Computed values

* monolayer MoTe<sub>2</sub> in contact with Mo(110): r2SCAN+rVV10 with HSE06 band edges (remark: this method failed a lab check: a barrier's change between two contacts, against spectra) n-type Schottky barrier height 0.632 eV, p-type Schottky barrier height 0.744 eV
* film of monoclinic Ta<sub>6</sub>S(10-1) on fluorite-type NiSi<sub>2</sub>(110): r2SCAN+rVV10 work of separation W<sub>sep</sub> 3.45 J/m^2, minimum distance across the interface d<sub>min</sub> 2.47 angstrom, ΔΦ (film relative to the substrate) -0.75 eV
* Ta<sub>2</sub>B on Ge(001): DFT-r2SCAN interfacial energy σ 1.35 J/m^2
* Nb<sub>3</sub>Au<sub>2</sub> on O-terminated diamond(001): DFT-r2SCAN interfacial energy σ -4.07 J/m^2